First-principles data

Q: What does r2SCAN give for an O atom (bonded to 2 In and 1 Ga; 3.93 Å from the defect) at interstitial H (charge -1; as H on metal; nearest metals Ga at 1.6 Å, Zn at 2.0 Å, Ga at 2.6 Å, Zn at 3.1 Å and In at 3.2 Å) in a-InGaZnO4 at a low density of 5.53 g/cm³ (remark: not checked against measurements; a learned potential made the glass; usually not the lowest form at this charge; without the cell's charged background, about 0.2 eV higher per unit of positive charge; with the core hole its sign may differ)?
A: The initial-state oxygen 1s core-electron binding energy minus its mean value in the film without defects is -0.43 eV and the O 1s BE shift (initial state only, same atom, defective minus pristine) is -0.14 eV.